Simulation summary

## 3C-SiC (space group F-43m), B on Si's site next to C on Si's site, 3C polytype, charge 0, spin 1/2, about Cs symmetry, nucleus: B with 3 C at 1.64 Å, part of the defect, 2.61 Å from the atom with the most spin
HSE06 results
remark: in a test radical the isotropic part was over 25% off the all-electron value
smallest-magnitude ¹¹B A-tensor principal component: -0.71 MHz
principal ¹¹B hyperfine coupling constant with the second-largest absolute value: -0.76 MHz
largest-magnitude principal value of the ¹¹B hyperfine tensor: 4.64 MHz
core polarisation term of the ¹¹B isotropic HFCC: -0.23 MHz

## Al diffusion along the coincidence interface of Cu(111) with two sheets of graphene, matched at 12:13 surface cells, rotated by 16.1°, graphene strained by -1.5% and -1.5%
RPBE+D4 results
remark: the same calculation in r2SCAN missed its lab check; an idealized interface
activation energy for migration of the Al–vacancy pair on Cu sites along [$\bar{1}$01]: 0.73 eV
activation energy for migration of the Al–vacancy pair on Cu sites along [1$\bar{2}$1]: 0.73 eV

## β-Si3N4(0001) with 6.0 Cl and 6.0 NH per nm², band of the antisymmetric Si-N stretch of NH bonded to two Si (mixed with the bend of NH bonded to two Si; 9 modes per cell), 1.5 nm² cell
PBEsol results
average length of the stretching bonds: 1.699 angstrom

## alpha-quartz SiO2 (space group P3221), Ge on Si's site next to Zr on Si's site, charge -1, spin 1/2, about C1 symmetry, nucleus: O with 2 Si at 1.61 to 1.62 Å, 3.2 Å from the atom with the most spin
HSE06 results
remark: a lower, rearranged state exists
net p-electron spin within the atom's projector augmented-wave sphere: 0.004 electrons

## V_Ga + H near the SiO$_2$/GaN interface (polar faces), distance from interface 1 3.3 Å, within GaN, (0001) Ga-face in contact with SiO$_2$
TASK results
remark: one site in one model; a metastable level in HSE06; the defect moves or rebonds away from this site; an unsure charge correction; the same calculation in HSE06 missed its lab check
(+4/+3) charge transition level above the VBM of GaN: 0.23 eV

## amorphous In-Ga-Zn oxide (In:Ga:Zn = 5:1:6), Zn atom (bonded to 4 O; 2.60 Å from the defect) at interstitial H (charge -1; as a hydroxyl; nearest metals Zn at 2.5 Å, Zn at 2.6 Å, Ga at 2.6 Å, Zn at 2.7 Å and Zn at 3.0 Å)
LAK on r²SCAN geometries results
remark: such values missed their lab check; a learned potential made the glass; it may ionize in a larger cell; metals trap two of the electrons, and in HSE06 such forms are almost never as stable as charge +1; includes a lasting rearrangement of the glass
⁶⁷Zn quadrupolar coupling constant C_Q: 19.7 MHz

## amorphous indium gallium oxide with an atomic In:Ga ratio of 1:1, O atom (neighbours Ga at 1.86 Å (which has 4 O), In at 2.09 Å (5 O), In at 2.12 Å (6 O)), no defects, quench #8, broadening = 1 eV, energy calibrated to expt. ZnO peak
LAK with a full core hole on r²SCAN geometries results
remark: such values missed their lab check; a learned potential made the glass
E$_{onset}$ (O K-edge, σ = 0.25 Mb): 532.07 eV
O K-edge XAS intensity-weighted average energy (IWAE, 528–548 eV): 538.59 eV
position of the 1st of 4 absorption peaks at the O K edge: 533.8 eV
O K-edge absorption peak energy (2nd of 4 peaks): 538.1 eV
energy of the 3rd of 4 peaks in the O K-edge XAS spectrum: 543.2 eV
O K-edge NEXAFS peak position (4th of 4): 547.3 eV

## cassiterite (tin(IV) oxide), substitutional N impurity at the O site (NO), μ$_{tot}$(q = 0) = 1 μB, μ$_{tot}$(q = -1) = 0 μB
r2SCAN results
remark: such barriers missed their lab check, and real ones can be far lower
E$_b$,n (classical, CC diagram, q = 0 before capture): 0.18 eV
Marcus-theory energy barrier to electron capture, initial charge 0: 0.18 eV
non-radiative hole-capture barrier by Marcus theory, starting from charge state -1: 0.12 eV

## Be-substituted polar orthorhombic ZrO$_2$ with Be on 3.12% of cation sites and 1.56% of the O sites vacant to compensate it, (111) film, -2% biaxial strain, Zr$_{31}$BeO$_{63}$ SQS cell, homogeneous polarization switching via the tetragonal phase
r2SCAN results
remark: the same calculation in r2SCAN+rVV10 missed its lab check; real films switch at far lower fields
E$_c$ (intrinsic, max. path slope, forward): 14.9 MV/cm
intrinsic coercive field from the maximum slope of the switching path, backward: 10.6 MV/cm

## the gas-phase ligand exchange W(CH3)3Br2 + Al(CH3)3 → W(CH3)4Br + Al(CH3)2Br
ωB97X-D3(BJ) results
transition-state entropy at 298 K and 1 bar (relative to the separated reactants, doublet path, step 1 of 2): -192.0 J/(mol K)
zero-point contribution to the transition-state enthalpy (relative to the separated reactants, doublet path, step 1 of 2): 9.0 kJ/mol

## hydroxylated monoclinic ZrO$_2$($\bar{1}$11) surface (4.5 bridging OH/nm²), Co atom (in C12H10Co2O6; bonded to 6 C and Co) of reacted dicobalt hexacarbonyl tert-butylacetylene (rearranged), adsorbed at a surface density of 0.75 × 10¹⁴ per cm²
r²SCAN ΔSCF on r²SCAN+rVV10 geometries results
remark: not checked against measurements; other products may be lower; less sure for a transition metal in a compound
core-level Co 2p3/2 binding-energy shift (relative to Co bonded to 5 C and Co in gaseous CCTBA): -0.87 eV
initial-state part of the Co 2p3/2 shift (relative to Co bonded to 5 C and Co in gaseous CCTBA): 0.18 eV
final-state (screening) part of the Co 2p3/2 shift (relative to Co bonded to 5 C and Co in gaseous CCTBA): -1.05 eV

## amorphous gallium zinc oxide with an atomic Ga:Zn ratio of 5:1, Ga atom (with a share of the trapped electrons; neighbours O at 1.84, 1.91 and 1.97 Å; nearest metal Ga at 2.48 Å; 2.69 Å from the defect) at interstitial H (charge -1; as a hydroxyl; nearest metals Ga at 2.4 Å, Ga at 2.5 Å, Ga at 2.5 Å, Ga at 2.7 Å and Ga at 2.9 Å)
r2SCAN results
remark: a learned potential made the glass; metals trap two of the electrons; includes a lasting rearrangement of the glass
increase in s-electron count within the atomic sphere relative to the same atom without the defect: 0.08

## cubic Y2O3 (space group Ia-3), Ti on Y's site, in its lowest form at each charge
HSE06 results
remark: not checked against measurements
relaxation volume of the defect with charge 0: -10.5 Å^3

## amorphous In-Ga-Zn-O (In:Ga:Zn = 3:1:2), O atom (bonded to 3 In; 2.61 Å from the defect) at an O vacancy with one H 2.3 Å away (charge -1; as H on metal; the missing O was bonded to 3 In and 1 Ga; the metals nearest to the vacant site are Ga at 1.8 Å, In at 2.1 Å, In at 2.3 Å, In at 2.7 Å and Zn at 3.0 Å)
HSE06 on r²SCAN geometries results
remark: such values missed their lab check; a learned potential made the glass; the structure isn't a minimum in HSE06; it may ionize in a larger cell; metals trap two of the electrons, and in HSE06 such forms are almost never as stable as charge +1
nuclear quadrupole coupling constant C_Q of ¹⁷O: 4.29 MHz

## dissociation of adsorbed SiH$_3$N(CH$_3$)$_2$ into adsorbed N(CH$_3$)$_2$ and SiH$_3$ on Si-terminated NbSi$_2$(10$\bar{1}$2) with 5.2 preadsorbed I atoms per nm², lateral cell area: 1.53 nm²
harmonic transition-state theory on optB88-vdW//rev-vdW-DF2 results
remark: the same calculation in rev-vdW-DF2 missed its lab check on clean surfaces' barriers; the layer rearranges into a higher form than its reference, and a lower one may exist; may be too fast, as any rise to the separated fragments isn't counted; further bonds break past the saddle
log10 of the reactive sticking probability at 300 °C, assuming no blocking by the layer: -13.9

## amorphous carbon-doped silicon oxide (SiCOH) with a methyl/Si molar ratio of one third (represented by Si$_{30}$C$_{10}$O$_{55}$H$_{30}$), reaction Si-CH3 + CH3OH → Si-OCH3 + CH4 of one molecule with one Si-CH3 bond, representative 1.83 Å Si–C bond, attacked Si with O at 1.61, 1.63, 1.65 Å and C at 1.83 Å, leaving C bonded to 3 H and 1 Si, angles to the bond 110°, 111°, 112°
rev-vdW-DF2 on r²SCAN+rVV10 geometries results
remark: barely checked against measurements; the glass is a bond-switching model; probably about 0.2 eV too low, to judge by coupled cluster on molecules
barrier height ΔE‡ relative to the infinitely separated molecule and glass: 1.73 eV
E$_a$ (from the molecule's lowest state next to the bond): 2.19 eV

## wurtzite AlN with In on 4.17% of the cation sites and Y on 4.17% of the cation sites, stress-free, one quasi-random Al44In2Y2N48 cell, uniform polarization reversal through the layered hexagonal structure
LDA results
remark: not checked against measurements
ferroelectric switching barrier: 204.9 meV per formula unit
energy of the switched state referenced to the as-built state, dopants staying on the same sites: 2.4 meV per formula unit
spontaneous polarisation along c, taken as half the switched charge: 130.9 μC/cm²

## Al(CH3)2Cl adsorbed on Al-terminated γ-TiAl(110) precovered with 3.7 CH3CH(CH3)O per nm², lateral cell area: 1.37 nm²
rev-vdW-DF2 results
remark: this method missed its lab check on clean surfaces; an adsorbed state may be short-lived; the search may have missed a lower arrangement of the layer; it binds differently on the clean surface
change in adsorbate binding energy from the clean surface (positive = weakened, negative = strengthened): 0.83 eV

## near-interface V_O–F defect in the m-HfO$_2$(001)/a-SiO$_2$ stack, defect depth 0.2 Å from interface 1, host m-HfO$_2$
r2SCAN results
remark: one site in one model; the defect moves or rebonds away from this site; includes a wider rearrangement of the stack; its depth differs with its charge; not checked against measurements
binding energy (positive if bound) relative to interstitial F 4.7 Å into the amorphous SiO2 (Fermi level at the VBM of monoclinic HfO2): 2.03 eV
binding energy (positive if bound) relative to interstitial F 4.7 Å into the amorphous SiO2 (Fermi level at mid-gap of monoclinic HfO2): 2.03 eV
binding energy (positive if bound) relative to interstitial F 4.7 Å into the amorphous SiO2 (Fermi level at the CBM of monoclinic HfO2): 1.43 eV

## CaMgSi$_2$O$_6$ in the amorphous state, reaction Si-O + HF → Si-F + H-O of one molecule with one Si-O bond, at one 1.62 Å bond of the attacked SiO4 unit, selected for low transition-state energy, the leaving O bound to 1 Si and 2 Mg at 110° and 120° from the bond
r²SCAN on r²SCAN+rVV10 geometries results
remark: not checked against measurements; a learned potential made the glass; other bonds change too; the search is unsure in glasses with a metal
E(pre-reaction complex) − E(empty glass) − E(free molecule): -0.39 eV

## the reaction Al(N(CH3)2)3* → Al(N(CH3)2)2* + N(CH3)2* on Al/Ni-terminated NiAl(110) precovered with 2.4 Me-amd per nm², 1.64 nm² cell, Me-amd: N,N'-dimethylacetamidinate
RPBE//rev-vdW-DF2 results
remark: the saddle has no imaginary mode on a rigid slab; the reactant is unbound in this method, so this means little
activation barrier relative to the adsorbed reactant: 1.09 eV

## SiH2(NHtBu)2 adsorbed on W(110), with half a layer of O in threefold hollows (2×1), coverage 0.59 per nm², reacted: split into SiC8H21N2 (on O) and H (on W), 1 Si-H bond opened
r²SCAN+rVV10 results
remark: not checked against measurements; other products may be lower
adsorption energy of the reacted state relative to the gas-phase molecule (negative if exothermic): -2.24 eV

## F-substituted rutile GeO$_2$ (P42/mnm) ([F] = 1.5×10²¹ cm⁻³, 2.08% of O sites), without spin-orbit coupling, periodic arrangement of neutral dopant atoms, undoped bulk r2SCAN cell dimensions
LAK on r²SCAN geometries results
remark: the same calculation in HSE06 missed its lab check
theoretical doping-induced change in the separation of the host-like conduction and valence band edges: -0.067 eV

## a-SiO$_2$/a-InGaZnO$_4$ stack (model 2), O atom (bonded to 1 H at 0.97 Å, 1 Ga at 1.99 Å, 1 Zn at 2.17 Å and 1 In at 2.20 Å; bonded to the added H; 3.2 Å into the amorphous InGaZnO4 from the interface) at Cu on Ga's site with added H (charge 0; spin moment 1 μB; 3.6 Å into the amorphous InGaZnO4 from the interface) in a stack
r²SCAN ΔSCF on HSE06 geometries results
remark: atoms' shifts narrowly missed their lab check; one small model of the interface; the mean of any spin-split line; a lower structure may be missing
core-level shift (CLS) of O 1s from its mean binding energy inside the pristine (defect-free) amorphous InGaZnO$_4$: 1.80 eV

## amorphous In-Ga-Zn-O (In:Ga:Zn = 10:1:1), O atom (bonded to 4 In; 2.71 Å from the defect) at an O vacancy holding two H (charge 0; as two H on metals; the missing O was bonded to 2 In and 1 Ga; nearest metals In at 1.8 Å, In at 2.1 Å, Ga at 2.9 Å, In at 3.2 Å and In at 3.5 Å)
HSE06 on r²SCAN geometries results
remark: such values missed their lab check; a learned potential made the glass
nuclear quadrupole coupling constant C_Q of ¹⁷O: -2.31 MHz

## P replacing Cu at the metastable variant of the coincidence interface between θ-CuAl$_2$(001) with Al termination and WC-type TaN(0001) with Ta termination, one solute atom per 1.08 nm², with TaN strained 0.1% and -3.7% to fit a 3:15 surface-cell match at 15° rotation
r2SCAN results
remark: this method missed its lab check; an idealized interface, with no sites tried inside the TaN; the clean interface may be only metastable; the fracture surfaces are metastable; a lower, rearranged form isn't counted; the host has moments that may be an artifact; the conductor would break within itself first
Rice-Wang change in work of separation per solute atom, solute on the CuAl$_2$ fracture surface (negative if embrittling): -0.43 eV
shift in the work of separation per unit interface area due to segregation, for cleavage leaving the solute on CuAl$_2$: -0.06 J/m^2

## the reaction CH3CH2C* → CH3CHC* + H* on Rh(100)
r²SCAN+rVV10//rev-vdW-DF2 results
remark: not checked against measurements
reaction energy with each species adsorbed separately: -0.04 eV

## non-crystalline SiOₓ of composition x = 1.75 (Si$_{40}$O$_{70}$ cell), reaction Si-O + H2 → Si-H + H-O of one molecule with one Si-O bond, a 1.63 Å bond chosen as representative, in a 144° Si–O–Si bridge, with 3 O and 1 Si on the attacked Si and 2 Si on the leaving O
r²SCAN on r²SCAN+rVV10 geometries results
remark: the same calculation in r2SCAN+rVV10 missed its lab check on reaction energies; the glass is a bond-switching model
reaction energy relative to the gas-phase molecule and the pristine glass (negative = exothermic): 1.71 eV

## Sn-substituted perovskite SrHfO$_3$ (6 Sn on Hf sites per 8 formula units), one special quasirandom structure relaxed to zero stress, space group P$\bar{1}$, pseudocubic a ≤ b ≤ c
LDA results
remark: the same calculation in r2SCAN+rVV10 missed its lab check
soft phonon frequency for polarization along a: 143 cm-1
soft-mode frequency along the b axis: 152 cm-1
soft phonon frequency for polarization along c: 156 cm-1
relative weight of the soft mode in the phonon part of the permittivity (E ∥ a): 0.25
b-axis soft-mode contribution normalized to the b-axis ionic dielectric constant: 0.12
Δε$_{soft}$/ε$_{ion}$ along c: 0.10

## the reaction Ta((CH3)3CN)(N(CH3)2)3(NH2)* → Ta((CH3)3CN)(N(CH3)2)3* + NH2* on N-terminated ε-TaN(10-11)
RPBE//rev-vdW-DF2 results
activation barrier relative to the adsorbed reactant: 0.42 eV

## H_i defect in amorphous In-Ge oxide, cation ratio In:Ge = 5:1, charge +1, hydroxyl O bonded to In at 2.21, 2.23 and 2.29 Å, next O at 1.85 Å from H
r2SCAN results
remark: a learned potential made the glass; this method's wavenumbers just missed their lab check
harmonic wavenumber of the O–H stretching mode: 3350 cm-1
R_O-H: 0.986 angstrom
Bader charge of the hydrogen atom: 0.59 e

## rutile GeO2 (space group P42/mnm), interstitial H, charge +1
r²SCAN + T-matrix results
remark: not checked against measurements; the defect's scattering is probably a little low; a charged defect's resonance can depend on the cell's size
lowest resonant phonon-scattering frequency, sharp or broad, from the scattering phase shifts: 9.4 THz